compound & space group & system & functional & remark & result \\
\hline
gaseous IrS2⁻ & - & singlet, anion of: iridium disulfide & ωB97M-V//ωB97X-D3(BJ) & - & electronic energy of the triplet relative to the singlet 0.47 eV \\
isolated neutral P–Ir atom pair & - & lowest electronic state found, relative to the separate atoms & scalar-relativistic LDA & not checked against measurements; lacks spin-orbit coupling, which matters here & interaction energy (1.5 Å apart) 2.786 eV; interaction energy (1.6 Å apart) -1.815 eV; interaction energy (1.8 Å apart) -5.918 eV; interaction energy (2 Å apart) -6.517 eV \\
zinc-blende GaAs & F-43m & B on As's site, charge -2, no free-carrier scattering, 1e20 defects/cm³ & PBEsol (partly with r2SCAN force constants) + T-matrix and Boltzmann transport & the same calculation in r2SCAN missed its lab check on dopants that give free carriers & lattice thermal conductivity at 300 K (with only the defect's mass change) 31.2 W/(m K) \\
gas-phase reaction Hf(CH3)2Cp2 + cyclo[CH2SiH2CH2SiH2] → Hf(CH2SiH2CH2SiH2(cyclo[CHCHCHCHCH]))(CH3)2Cp & - & second reactant: a molecular model of a carbosilane ring of two Si; surface modeled: a low-k organosilicate & PBE0-D3(BJ)//ωB97X-D3(BJ) & not checked against measurements; another of the model's groups binds in the highest saddle, which may lie too low; part of the path wasn't followed, so the barrier may be higher & activation enthalpy at 298 K (from separated reactants, singlet path) 191.4 kJ/mol \\
bond scission of adsorbed Al(CH₃)₂Cl that gives Al(CH₃)₂* and Cl* on nickel (111) & - & - & optB88-vdW//rev-vdW-DF2 & this method puts whole depositions too far uphill; a bond is so stretched that an adsorbate may be little more than its pieces; a pose with a barely broken bond is lower & reaction energy (each species adsorbed separately) -0.19 eV \\
InGaZnO₄ (amorphous, quench rate = 3 K/ps) & - & Zn atom (bonded to 4 O; 3.77 Å from the defect) at interstitial H (charge -1; as H on metal; nearest metals Ga at 1.6 Å, In at 2.1 Å, Zn at 2.6 Å, Zn at 3.2 Å and Zn at 3.3 Å) & r2SCAN meta-GGA & such values missed their lab check; a learned potential made the glass; usually not the lowest form at this charge; includes a lasting rearrangement of the glass & quadrupole coupling C_Q of ⁶⁷Zn 31.2 MHz; field-gradient asymmetry η 0.33 \\
RuO4 adsorbed on Al-terminated RuAl(100) & - & - & rev-vdW-DF2 & this method missed its lab check; the surface itself rearranges & adsorption energy (negative if bound) -7.87 eV; formation energy (against Ru(s), H2O(g) and H2(g)) -1.47 eV \\
one W atom on a perfect, vacancy-free 1H-MoS₂ ML sheet (freestanding) & - & where it lands & r2SCAN+rVV10 & - & Bader charge of W 0.76 e; Hirshfeld moment of W 3.64 μB; net spin moment 6 μB; shortest W-S distance 2.36 Å; shortest W-Mo distance 2.98 Å \\
amorphous Al2O3 with 7.2 OH per nm², carrying the product of Mo(cht)(CO)3 → Mo(cht)(CO)2* + CO & - & reaction Mo(cht)(CO)2* + H2 → Mo(cht)(CO)(H2)* + CO, 1.11 nm² cell & HSE06-D3(BJ)//r2SCAN+rVV10 & not checked against measurements; one patch of a glass that a learned potential made; the slab has a lower form & reaction energy (from the separated reactants to the adsorbed products) 0.91 eV; reaction energy (from the separated reactants to the separated products) 1.19 eV; desorption energy of the gaseous product 0.28 eV \\
hydroxylated α-cristobalite SiO₂(101) (single silanols, 4.9 OH/nm²) & - & band of the rock of NH2 bonded to Hf (one mode per cell) at the reacting site after the step O-HfCl3* + NH3 → O-HfCl2(NH2)* + HCl (earlier: HfCl4 binds at O-H and loses Cl as HCl), 1.6 nm² cell & DFT (PBEsol) & such values missed their lab check in r2SCAN+rVV10; the product may have lower forms & harmonic wavenumber 596 cm-1 \\
reaction Mo(CH2CHCH2)Cp(CO)* → MoCp(CO)* + CH2CHCH2* on Mo(110) & - & - & optB88-vdW//rev-vdW-DF2 & the same calculation in rev-vdW-DF2 missed its lab check & activation barrier from the adsorbed reactant 0.27 eV \\
the reaction SiN(CH3)2* → N(CH3)2* + Si* on Ru/Si-terminated CsCl-type RuSi(110) & - & - & rev-vdW-DF2 & this method missed its lab check & activation barrier from the adsorbed reactant 1.23 eV \\
amorphous In-Ga-Zn-O (In:Ga:Zn = 1:1:4) & - & O atom (bonded to 1 Ga and 2 Zn; to 1 Ga and 3 Zn without the defect; 3.91 Å from the defect) at an O vacancy (charge 0; the missing O was bonded to 2 In and 2 Zn; nearest metals In at 1.8 Å, In at 2.2 Å, Zn at 2.4 Å, Zn at 3.0 Å and Zn at 3.4 Å) & HSE06 on r2SCAN geometries & such values missed their lab check; a learned potential made the glass; it may ionize in a larger cell & quadrupole coupling C_Q of ¹⁷O -4.17 MHz \\
gas-phase reaction Al(N(CH3)2)I2 → Al(N(CH3)2)I + I & - & - & ωB97M(2)//PBE0-D3(BJ) & not checked against measurements & reaction enthalpy at 298 K 343.6 kJ/mol \\
diamond cubic elemental silicon & - & S(Si), net spin 1 μB at charge +1 and 0 μB at charge 0 & HSE06 hybrid DFT & from an extrapolated curve; such barriers missed their lab check, and real ones can be far lower & classical capture barrier from the configuration-coordinate curves (electron capture at charge +1) 0.85 eV \\
gaseous In(OEt)3 & - & - & PBE0-D3(BJ) & - & dipole moment 0.14 D; HOMO energy -7.54 eV; calculated HOMO-LUMO gap 5.98 eV; zero-point energy 549.7 kJ/mol; standard entropy at 298 K 520 J/(mol K); harmonic wavenumber of the strongest infrared band 1133 cm-1 \\
gaseous BCl3(PMe3)⁺ & - & doublet, in loosely held pieces, cation of: trichloro(trimethylphosphine)boron & ωB97X-D3(BJ) & - & Hirshfeld charge on the B atom 0.17 e; least positive Hirshfeld charge on one Cl atom -0.03 e; most positive Hirshfeld charge on one Cl atom 0.01 e; Hirshfeld spin population on the B atom 0.00; lowest Hirshfeld spin population on one Cl atom 0.00; highest Hirshfeld spin population on one Cl atom 0.05 \\
bond scission of adsorbed HCOOH that gives HCOO* and H* on ruthenium (10-11) & - & - & optB88-vdW//rev-vdW-DF2 & the same calculation in rev-vdW-DF2 missed its lab check & activation barrier from the adsorbed reactant 0.40 eV; energy of the transition state relative to the gas-phase reactant -0.66 eV \\
beta-Si3N4 & P63/m & Mg on Si's site, charge -1, Cs symmetry, local vibrational mode: the 3rd highest of 3, mostly of atoms other than the defect's Mg, in a phonon gap & r2SCAN meta-GGA & its lab check passed, but had no case like this; may lie within the host's longitudinal optical band & isotope shift of the harmonic wavenumber (²⁶Mg in place of ²⁴Mg at the defect's Mg) -1.3 cm-1 \\
La- and F-doped o-Hf₀.₅Zr₀.₅O₂ (Pca2₁), La on 3.12% of cation sites and F on 1.56% of anion sites & - & stress-free, one quasi-random Zr16Hf15LaO63F cell, single domain, axis 1 the long one and 3 along the polarization as counted from fluorite & DFT-LDA & not checked against measurements & elastic constant C11 398 GPa; elastic constant C22 397 GPa; elastic constant C33 376 GPa; elastic constant C23 138 GPa; elastic constant C13 129 GPa; elastic constant C12 166 GPa \\
pristine Si–Co–Si trilayer-terminated CoSi₂(111) & - & reaction SiMe3(NMe2) → C5H14NSi* + H* (by C-H scission; SiMe3(NMe2) = (dimethylamino)trimethylsilane), 1.10 nm² cell & r2SCAN+rVV10 & - & C-H distance at the transition state (a bond that the reaction breaks) 1.72 Å; lower bound on the transition state's imaginary frequency 381 cm-1; zero-point correction to the transition-state energy (relative to the separated reactants) -0.14 eV \\
calcium- and hafnium-codoped wurtzite AlN, with 25% and 25% of cation sites occupied, respectively & - & stress-free, one quasi-random Al24Ca12Hf12N48 cell, uniform polarization reversal through the layered hexagonal structure & r2SCAN+rVV10 & - & mean travel of the anions relative to the cations 0.994 Å; effective charge of an anion over its travel -3.09 e \\
gaseous AlMe2(OCH2CF3) & - & name: dimethyl(2,2,2-trifluoroethoxo)aluminium & B2GP-PLYP-D3(BJ)//ωB97X-D3(BJ) & not checked against measurements & vertical ionization energy 10.05 eV; adiabatic ionization energy (the cation is rearranged) 8.84 eV; adiabatic electron affinity 0.18 eV; anion vertical detachment energy 1.12 eV \\
amorphous In₂O₃ & - & In atom (bonded to 5 O; 2.62 Å from the defect) at interstitial H (charge -1; as a hydroxyl; nearest metals In at 2.5 Å, In at 2.5 Å, In at 2.6 Å, In at 2.8 Å and In at 2.8 Å) & HSE06 on r2SCAN geometries & such values missed their lab check, which had only other elements; a learned potential made the glass; it may ionize in a larger cell; metals trap two of the electrons, and in HSE06 such forms are almost never as stable as charge +1; includes a lasting rearrangement of the glass & quadrupole coupling C_Q of ¹¹⁵In -234 MHz \\
ordered Hf₀.₅Zr₀.₅O₂ & P-1 & C(Zr), an ordered alloy & DD-RSH-CAM & this charge state isn't settled & distance from the C atom to its nearest neighbour, O (charge +4) 1.25 Å; displacement of the C atom from the lattice site (charge +4) 1.48 Å; distance from the C atom to its nearest neighbour, O (charge +3) 1.25 Å; displacement of the C atom from the lattice site (charge +3) 1.42 Å; distance from the C atom to its nearest neighbour, O (charge 0) 1.26 Å; displacement of the C atom from the lattice site (charge 0) 1.32 Å \\
amorphous Si₂N₂O slab bearing NH₂ (1.7 nm⁻²), OH (3.4 nm⁻²) and NH (3.4 nm⁻²) & - & reaction O-H* + GeCl4 → O-GeCl3* + HCl, 1.18 nm² cell & ωB97M-V//r2SCAN+rVV10 & not checked against measurements; its edge-sharing tetrahedra may be unusually reactive; one patch of a glass that a learned potential made; the adsorbed by-product has given its proton to another atom; the slab has a lower form & reaction energy (from the separated reactants to the adsorbed products) -0.51 eV; desorption energy of the gaseous product 0.34 eV \\
third transition structure along the aqueous pathway for H₃PO₄-facilitated Si–N scission by water in silicon nitride modeled as a Si(NHSiH₃)(NH₂)₂-NH₂ cluster & - & 3 further explicit waters, etchant at 1 mol/L, associative path; at this point: Si-N breaks & B3LYP-D4/C-PCM & - & Si-N distance (bond to the leaving group) 3.154 Å; magnitude of the imaginary frequency 57 cm-1 \\
isolated neutral F–Cs atom pair & - & lowest electronic state found, relative to the separate atoms & scalar-relativistic LDA & not checked against measurements & interaction energy (0.5 Å apart) 950.8 eV; interaction energy (0.6 Å apart) 546.3 eV; interaction energy (0.7 Å apart) 335.7 eV; interaction energy (0.8 Å apart) 207.9 eV; interaction energy (0.9 Å apart) 125.4 eV; interaction energy (1 Å apart) 74.39 eV \\
gaseous WEtF5 & - & name: ethylpentafluorotungsten & PBE0-D3(BJ)//ωB97X-D3(BJ) & not checked against measurements & vertical ionization energy 10.94 eV; adiabatic ionization energy 9.56 eV; vertical electron affinity 2.17 eV; adiabatic electron affinity 2.65 eV; anion vertical detachment energy 3.26 eV \\
amorphous HfO₂/amorphous Al₂O₃ heterostructure & - & O atom (bonded to 1 Al at 1.74 Å and 2 Hf at 2.07 to 2.12 Å; 2.3 Å from the defect's centre; 0.5 Å into the amorphous Al2O3 from the interface) at an O vacancy (charge 0; 1.9 Å into the amorphous Al2O3 from the interface) in a stack & HSE06 ΔSCF & atoms' shifts narrowly missed their lab check; one small model of the interface & core-level O 1s binding-energy shift (relative to the same atom without the defect) 0.17 eV \\
amorphous In-Ga-Zn-O (In:Ga:Zn = 10:1:1) & - & O atom (bonded to 4 In; 3.90 Å from the defect) at an O vacancy holding one H (charge -1; as H on metal; the missing O was bonded to 3 In and 1 Zn; nearest metals In at 1.7 Å, In at 2.0 Å, In at 2.3 Å, In at 3.5 Å and In at 3.9 Å) & LAK on r2SCAN geometries & such values missed their lab check; a learned potential made the glass; it may ionize in a larger cell; metals trap two of the electrons, and in HSE06 such forms are almost never as stable as charge +1 & quadrupole coupling C_Q of ¹⁷O 1.49 MHz \\
isolated neutral V–Lu atom pair & - & lowest electronic state found, the interaction energy over the bare nuclei's repulsion & scalar-relativistic r2SCAN & not checked against measurements & screening function (0.7 Å apart) 0.0184; screening function (0.8 Å apart) 0.0120; screening function (0.9 Å apart) 0.00784 \\